Computed values

[scalar-relativistic MP2] Y–In pair (neutral atoms, isolated), for the lowest-energy unrestricted determinant found (remark: unlike r2SCAN's): excess of α over β electrons at an interatomic distance of 1.8 Å = 0.00, excess of α over β electrons at an interatomic distance of 2 Å = 0.00
[scalar-relativistic ωB97M-V] an isolated pair of neutral Cl and Ag atoms, lowest electronic state found, spin-unrestricted (remark: unlike r2SCAN's): excess of α over β electrons at an interatomic distance of 0.4 Å = 0.00
[scalar-relativistic r2SCAN] O–Ge pair (neutral atoms, isolated), for the lowest-energy unrestricted determinant found: excess of α over β electrons at an interatomic distance of 1 Å = 0.00, excess of α over β electrons at an interatomic distance of 1.1 Å = 0.00, excess of α over β electrons at an interatomic distance of 1.2 Å = 0.00, excess of α over β electrons at an interatomic distance of 1.3 Å = 0.00, excess of α over β electrons at an interatomic distance of 1.4 Å = 0.00
[scalar-relativistic r2SCAN] an isolated pair of neutral Si and Ge atoms, lowest electronic state found, spin-unrestricted: excess of α over β electrons at an interatomic distance of 1.8 Å = 2, excess of α over β electrons at an interatomic distance of 2 Å = 2
[scalar-relativistic CCSD(T)] Pb–Bi pair (neutral atoms, isolated), for the lowest-energy unrestricted determinant found (remark: unlike r2SCAN's): excess of α over β electrons at an interatomic distance of 0.9 Å = 3
[scalar-relativistic r2SCAN] an isolated pair of neutral Na and Fe atoms, lowest electronic state found, spin-unrestricted (remark: spin-contaminated, so the true ground state's may differ): excess of α over β electrons at an interatomic distance of 2.2 Å = 3, excess of α over β electrons at an interatomic distance of 2.4 Å = 3
[scalar-relativistic CCSD(T)] an isolated pair of neutral Sr and Xe atoms, lowest electronic state found, spin-unrestricted (remark: unlike r2SCAN's): excess of α over β electrons at an interatomic distance of 0.4 Å = 0.00, excess of α over β electrons at an interatomic distance of 1.3 Å = 2, excess of α over β electrons at an interatomic distance of 1.5 Å = 0.00
[scalar-relativistic r2SCAN] Ba–W pair (neutral atoms, isolated), for the lowest-energy unrestricted determinant found: excess of α over β electrons at an interatomic distance of 1 Å = 0.00, excess of α over β electrons at an interatomic distance of 1.1 Å = 0.00, excess of α over β electrons at an interatomic distance of 1.2 Å = 2, excess of α over β electrons at an interatomic distance of 1.3 Å = 2, excess of α over β electrons at an interatomic distance of 1.4 Å = 2, excess of α over β electrons at an interatomic distance of 2.2 Å = 4
[scalar-relativistic r2SCAN] Cl–Ni pair (neutral atoms, isolated), for the lowest-energy unrestricted determinant found: excess of α over β electrons at an interatomic distance of 1.1 Å = 1, excess of α over β electrons at an interatomic distance of 1.2 Å = 1, excess of α over β electrons at an interatomic distance of 1.3 Å = 1, excess of α over β electrons at an interatomic distance of 1.4 Å = 1, excess of α over β electrons at an interatomic distance of 1.5 Å = 1, excess of α over β electrons at an interatomic distance of 1.6 Å = 1
[scalar-relativistic Hartree-Fock] an isolated pair of neutral Mg and Y atoms, lowest electronic state found, spin-unrestricted (remark: unlike r2SCAN's): excess of α over β electrons at an interatomic distance of 2.4 Å = 1, excess of α over β electrons at an interatomic distance of 2.6 Å = 1, excess of α over β electrons at an interatomic distance of 2.8 Å = 1
[scalar-relativistic Hartree-Fock] an isolated pair of neutral Rb and W atoms, lowest electronic state found, spin-unrestricted (remark: unlike r2SCAN's): excess of α over β electrons at an interatomic distance of 0.35 Å = 1, excess of α over β electrons at an interatomic distance of 1.2 Å = 3, excess of α over β electrons at an interatomic distance of 1.5 Å = 5, excess of α over β electrons at an interatomic distance of 1.6 Å = 5
[scalar-relativistic r2SCAN] Cu–Lu pair (neutral atoms, isolated), for the lowest-energy unrestricted determinant found: excess of α over β electrons at an interatomic distance of 0.8 Å = 2, excess of α over β electrons at an interatomic distance of 0.9 Å = 2, excess of α over β electrons at an interatomic distance of 1 Å = 2, excess of α over β electrons at an interatomic distance of 1.1 Å = 2, excess of α over β electrons at an interatomic distance of 1.2 Å = 2, excess of α over β electrons at an interatomic distance of 1.3 Å = 2
[scalar-relativistic r2SCAN] Kr–Tl pair (neutral atoms, isolated), for the lowest-energy unrestricted determinant found: excess of α over β electrons at an interatomic distance of 1.4 Å = 1, excess of α over β electrons at an interatomic distance of 1.5 Å = 1, excess of α over β electrons at an interatomic distance of 1.6 Å = 1, excess of α over β electrons at an interatomic distance of 1.8 Å = 1, excess of α over β electrons at an interatomic distance of 2 Å = 1, excess of α over β electrons at an interatomic distance of 2.2 Å = 1
[scalar-relativistic ωB97M-V] Al–S pair (neutral atoms, isolated), for the lowest-energy unrestricted determinant found (remark: unlike r2SCAN's): excess of α over β electrons at an interatomic distance of 0.3 Å = 3
[scalar-relativistic LDA] K–Rh pair (neutral atoms, isolated), for the lowest-energy unrestricted determinant found (remark: unlike r2SCAN's): excess of α over β electrons at an interatomic distance of 2.2 Å = 0.00
[scalar-relativistic r2SCAN] B–Ba pair (neutral atoms, isolated), for the lowest-energy unrestricted determinant found: excess of α over β electrons at an interatomic distance of 0.15 Å = 1, excess of α over β electrons at an interatomic distance of 0.2 Å = 1, excess of α over β electrons at an interatomic distance of 0.25 Å = 1, excess of α over β electrons at an interatomic distance of 0.3 Å = 1, excess of α over β electrons at an interatomic distance of 0.35 Å = 1, excess of α over β electrons at an interatomic distance of 0.4 Å = 1